Simulation summary

Calculations on monoclinic CoF2O2 (space group P2/c) with r2SCAN+U+rVV10 yield an elastic constant C15 of 0.5 GPa. Calculations on hexagonal Co3Sc2V (space group P63/mmc) with r2SCAN yield an elastic constant C13 of 86.5 GPa and an elastic constant C33 of 227 GPa.